tetragonal NaOH·2H2O in I4mm | r2SCAN+rVV10 | mass density 1.82 g/cm³ | E_coh 3.52 eV per atom
cubic scandium rhodium platinum silicide (Sc6Rh8Pt8Si7) in Fm-3m | r2SCAN meta-GGA | mass density 10.75 g/cm³ | energy above the lowest-energy combination of other phases 33 meV/atom | E_coh 6.13 eV per atom | DOS at the Fermi level 0.50 per eV per atom
hexagonal calcium aluminum phosphide (CaAl2P2) in P63/mmc | DFT (PBEsol) | mass density 2.47 g/cm³
tetragonal barium osmium oxide (BaOs2O6) in I4122 | r2SCAN meta-GGA | mass density 7.99 g/cm³ | E_coh 5.55 eV per atom
orthorhombic LiC2N3 in Cmc21 | r2SCAN meta-GGA | mass density 3.28 g/cm³ | energy above the lowest-energy combination of other phases 460 meV/atom | E_coh 5.06 eV per atom
orthorhombic rubidium cobalt oxide (RbCoO2) in Cmcm | r2SCAN+rVV10 | mass density 3.87 g/cm³ | E_coh 4.33 eV per atom; vs measured: RbCoO2 (orthorhombic, Pbca): density 4.46 g/cm³ (powder, directly measured, not X-ray density)
tetragonal zirconium titanium arsenide (ZrTiAs) in I4/mmm | r2SCAN meta-GGA | mass density 6.69 g/cm³ | energy above the lowest-energy combination of other phases -85 meV/atom | E_coh 5.51 eV per atom | DOS at the Fermi level 0.46 per eV per atom
orthorhombic copper palladium telluride (CuPd2Te2) in Cmcm, no spin | r2SCAN meta-GGA | mass density 9.04 g/cm³ | E_coh 3.53 eV per atom | DOS at the Fermi level 0.427 per eV per atom
3R-CuRhO2 | DFT (PBE) | mass density 6.84 g/cm³ | energy above the lowest-energy combination of other phases -19 meV/atom | E_coh 4.49 eV per atom
monoclinic Be6O3(BO3)2 in C2/c | r2SCAN meta-GGA | mass density 2.83 g/cm³ | energy above the lowest-energy combination of other phases 97 meV/atom | E_coh 6.34 eV per atom
KCu2As4 in I4/mmm | r2SCAN meta-GGA | mass density 4.96 g/cm³ | energy above the lowest-energy combination of other phases 47 meV/atom | E_coh 3.06 eV per atom | DOS at the Fermi level 0.19 per eV per atom
orthorhombic PtAu5In2 intermetallic in Pmm2 | r2SCAN meta-GGA | mass density 16.28 g/cm³ | energy above the lowest-energy combination of other phases 51 meV/atom | E_coh 3.63 eV per atom | DOS at the Fermi level 0.31 per eV per atom
Na2PbP4O12 in P4/nbm | r2SCAN meta-GGA | mass density 3.85 g/cm³ | energy above the lowest-energy combination of other phases 1 meV/atom | E_coh 5.07 eV per atom
BaSmIr in P4/nmm | r2SCAN meta-GGA | mass density 8.74 g/cm³ | energy above the lowest-energy combination of other phases 47 meV/atom | DOS at the Fermi level 0.56 per eV per atom
monoclinic PdICl in Pc | r2SCAN+rVV10 | mass density 5.48 g/cm³ | energy above the lowest-energy combination of other phases 35 meV/atom | E_coh 2.86 eV per atom
orthorhombic La3RhPtAu4 intermetallic in Amm2 | r2SCAN meta-GGA | mass density 11.60 g/cm³ | energy above the lowest-energy combination of other phases 42 meV/atom | E_coh 4.94 eV per atom | DOS at the Fermi level 0.48 per eV per atom
tetragonal barium cobalt oxide (Ba4CoO5) in P4/nmm | PBE+U | mass density 5.94 g/cm³
orthorhombic nickel indium fluoride (NiInF4) in Amm2 | r2SCAN+U | mass density 4.72 g/cm³ | energy above the lowest-energy combination of other phases 163 meV/atom
monoclinic lithium technetium bromide (Li2TcBr6) in C2/m | r2SCAN+rVV10 | mass density 4.37 g/cm³ | energy above the lowest-energy combination of other phases 133 meV/atom | E_coh 3.07 eV per atom | DOS at the Fermi level 0.19 per eV per atom
orthorhombic strontium platinum zinc arsenide (Sr2PtZnAs2) in Pmmn | DFT (PBE) | mass density 6.67 g/cm³ | energy above the lowest-energy combination of other phases 15 meV/atom | E_coh 3.56 eV per atom | DOS at the Fermi level 0.13 per eV per atom
monoclinic Ca6La3Os intermetallic in P21/m | r2SCAN meta-GGA | mass density 3.44 g/cm³ | E_coh 3.28 eV per atom | DOS at the Fermi level 1.00 per eV per atom
rhombohedral Tl8TeSe3 in R-3m | DFT (PBE) | mass density 6.85 g/cm³ | energy above the lowest-energy combination of other phases 21 meV/atom | E_coh 2.53 eV per atom
hexagonal BaFe(CN)3 in P63/m | r2SCAN+rVV10 | mass density 4.01 g/cm³ | energy above the lowest-energy combination of other phases 203 meV/atom | E_coh 5.92 eV per atom | DOS at the Fermi level 0.05 per eV per atom
monoclinic La6CNI3 in C2 | r2SCAN+rVV10 | mass density 6.46 g/cm³ | E_coh 4.94 eV per atom | DOS at the Fermi level 0.36 per eV per atom